Simulation summary

optB88-vdW predicts that a Ti2Ni2GeSi(100) slab (Pmn2_1, No. 31) (3.7 Å thick) (remark: doubtful: it includes the strain energy of another functional's geometry) has an E_surf of 2.14 J m⁻². GGA-PBE gives a PtNiGe2(010) slab (Pmc2_1, No. 26) (11.9 Å thick) (remark: doubtful: it includes the strain energy of another functional's geometry) an E_surf of 1.57 J m⁻². r²SCAN predicts that a CoNiSi2(110) slab (Pmm2, No. 25) (6.5 Å thick) (remark: doubtful: it includes the strain energy of another functional's geometry) has an E_surf of 1.37 J m⁻². DFT-LDA gives an ordered Hf0.5Ti0.5(100) slab (C2, No. 5) (10.5 Å thick) (remark: doubtful: it includes the strain energy of another functional's geometry) an E_surf of 2.46 J m⁻². SevenNet-l3i5 (machine-learned potential) predicts that a fcc Ni(001) slab (3.5 Å thick) has an E_surf of 1.98 J m⁻². Experimentally, Ni (Fm-3m) has a mean surface energy of 1.9 J/m². r²SCAN predicts that the (11-20) surface of InGa3AlP5 (R3m) (3.9 Å film) has an E_surf of 0.67 J m⁻². MACE-MPA-0 (machine-learned potential) gives the (010) surface of TiSi2 (Immm) (15.4 Å film) an E_surf of 1.93 J m⁻². r2SCAN+rVV10 predicts that the (101) surface of BaCo2As2 (I4/mmm) (3.7 Å film) (remark: doubtful: it includes the strain energy of another functional's geometry) has an E_surf of 1.13 J m⁻². GGA-PBEsol gives the (010) surface of In2AlP3 (Imm2) (18.2 Å film) an E_surf of 0.71 J m⁻². PET-OMAD-S (machine-learned potential) gives the (100) surface of Cs5Sr2BiSb2 (I4mm) (6.0 Å film) (remark: doubtful: the cells may differ in a second way, such as a distortion that only some of them made, so their differences needn't come from the stated change) an E_surf of 0.20 J m⁻². GGA-PBEsol predicts that a SrCa2F6(100) slab (I4/mmm, No. 139) (5.9 Å thick) has an E_surf of 0.64 J m⁻². GGA-PBE predicts that the (11-20) surface of InSc2N3 (P3m1) (3.4 Å film) (remark: doubtful: it includes the strain energy of another functional's geometry) has an E_surf of 1.48 J m⁻². SevenNet-l3i5 (machine-learned potential) predicts that a NiCu2(110) slab (Fm-3m, No. 225) (11.3 Å thick) has an E_surf of 1.22 J m⁻². GGA-PBEsol gives a Zr3Al(0001) slab (P6_3/mmc, No. 194) (5.0 Å thick) an E_surf of 1.82 J m⁻². PET-OMAD-S (machine-learned potential) predicts that a Pt2Si(100) slab (I4/mmm, No. 139) (3.9 Å thick) (remark: doubtful) has an E_surf of 1.71 J m⁻². RPBE gives a cubic ZrN(001) slab (4.6 Å thick) an E_surf of 1.35 J m⁻². r²SCAN predicts that a rock-salt TaC(001) slab (17.9 Å thick) (remark: doubtful: it includes the strain energy of another functional's geometry) has an E_surf of 1.69 J m⁻². As measured, TaC (phase not stated) has a mean surface energy of 1.29 J/m² (1373 K). r2SCAN+rVV10 gives an α-Sc(10-10) slab (17.2 Å thick) (remark: doubtful: it includes the strain energy of another functional's geometry) an E_surf of 1.41 J m⁻². r2SCAN+rVV10 gives the (100) surface of Co3Ni2Si10 (C2/m) (10.9 Å film) (remark: doubtful: it includes the strain energy of another functional's geometry) an E_surf of 2.33 J m⁻². GGA-PBEsol gives an ordered Mg0.75Cd0.25O(010) slab (C2/m, No. 12) (6.2 Å thick) (remark: doubtful: it includes the strain energy of another functional's geometry) an E_surf of 2.04 J m⁻². GGA-PBEsol gives the (110) surface of quaternary Heusler VFeCoAl (F-43m) (8.0 Å film) an E_surf of 2.58 J m⁻². r²SCAN gives a Laves phase Mg2Cu3Si(10-10) slab (8.6 Å thick) an E_surf of 1.35 J m⁻². GGA-PBEsol predicts that an AgBiS(010) slab (Pnma, No. 62) (4.4 Å thick) (remark: doubtful: it includes the strain energy of another functional's geometry) has an E_surf of 0.26 J m⁻². GGA-PBEsol gives the (11-20) surface of TaMoC2 (P-6m2) (7.4 Å film) an E_surf of 3.31 J m⁻². GGA-PBEsol gives a VTiTaC3(110) slab (I4mm, No. 107) (6.5 Å thick) an E_surf of 1.62 J m⁻². GGA-PBE gives an α-MoSi2(001) slab (I4/mmm, No. 139) (15.7 Å thick) (remark: doubtful: it includes the strain energy of another functional's geometry) an E_surf of 2.34 J m⁻². SevenNet-l3i5 (machine-learned potential) predicts that a CoAg2Cu(100) slab (Ama2, No. 40) (4.3 Å thick) has an E_surf of 0.98 J m⁻². GGA-PBE predicts that a RuNiGaAl(110) slab (P4mm, No. 99) (4.2 Å thick) (remark: doubtful: it includes the strain energy of another functional's geometry) has an E_surf of 1.73 J m⁻². GGA-PBE predicts that an InGaS3(11-20) slab (R3c, No. 161) (9.5 Å thick) (remark: doubtful: it includes the strain energy of another functional's geometry) has an E_surf of 0.30 J m⁻². rigid-ion Morse (force field) predicts that the (010) surface of Mg2SiO4 (Pbam) (8.8 Å film) has an E_surf of 1.72 J m⁻². MACE-MPA-0 (machine-learned potential) gives an Ag(11-20) slab (R-3m, No. 166) (5.7 Å thick) an E_surf of 0.82 J m⁻². Experiment gives Ag (Fm-3m) a mean surface energy of 1.14 J/m². GGA-PBE gives an Ag3PS4(100) slab (Pmn2_1, No. 31) (11.3 Å thick) (remark: doubtful: it includes the strain energy of another functional's geometry) an E_surf of 0.22 J m⁻².